Task: estimate the PBEsol result for LiLuO2 [I4_1/amd].
Answer: lowest optical phonon frequency at Γ (imaginary shown as negative) 119.8 cm⁻¹